Simulation summary

Formula & Space group & Theory & Remark & ΔH$_{mix}$ relative to Li$_2$S (Fm$\bar{3}$m) and Li$_2$Te (Fm$\bar{3}$m) [meV atom⁻¹] \\
\hline
ordered Li$_2$Te$_{0.75}$S$_{0.25}$ & No. 221 & DFT (r2SCAN) & doubtful: it includes the strain energy of another functional's geometry & 29.55 \\